Computed values

[r2SCAN+rVV10] Cl-passivated Ge(111), one Cl per top Ge, with 7.2 nm⁻² O added by adsorption, surface unit cell of 1.25 nm² (remark: a rebuilt layer, which a real surface needn't reach; from a provisional projection): ⟨ICOHP⟩ of O–Ge bonds for an added O atom bound to 2 Ge with at least one of them over 0.6 Å higher than itself = -7.48 eV, average O-Ge bond order (ICOBI) for added O bonded to 2 Ge (at least one of them more than 0.6 Å above the O) = 0.77